DFT results

Formula  Space group  Theory  Result
Ca2Au5Si2  P4/mmm, no. 123  DFT (r2SCAN)  average volume of calcium atoms by Bader partitioning 12.8 Å^3; average volume of gold atoms by Bader partitioning 23.7 Å^3; average volume of silicon atoms by Bader partitioning 15.0 Å^3
IrPt3Sb8  R-3, no. 148  DFT (r2SCAN)  maximum ρλ over the transport axes 29.9 ×10⁻¹⁶ Ω m²
Ni9RuGa2  P4/mmm, no. 123  DFT (r2SCAN)  Ga 4p orbital occupancy per atom 2.6; occupied Ga 4p band center relative to the Fermi level -4.41 eV
Ba2MoF8  C2/m, no. 12  r²SCAN+U shifted to the HSE06 gap  b-axis refractive index at 589 nm 1.52; RI at 589 nm (41° from the c axis) 1.55; real part of the refractive index at 589 nm with the electric field 22° off the a axis 1.58
Mg2Pd4SnSb  R-3m  DFT (r2SCAN)  V/N 16.9 A^3/atom
CsTbCdSe3  Cmcm, no. 63  r²SCAN+rVV10 shifted to the HSE06 gap  long-wavelength refractive index 2.32; high-frequency dielectric constant ε∞ 5.37; n at 589 nm 2.46; birefringence in the long-wavelength limit 0.124; birefringence at 589 nm 0.160; V-number 12
Sr2Al7  P-3m1  DFT (r2SCAN)  L* 86; a* 0.00; b* (CIELAB color) 1; colour coordinate C* (CIELAB) 1
Gd2Ti2O7  C2/m  DFT (r2SCAN)  hole effective mass at 33° from the normal to the bc plane 1.3 mₑ; hole mass along the b-axis 3.9 mₑ; hole eff. mass (33° from c) 5.1 mₑ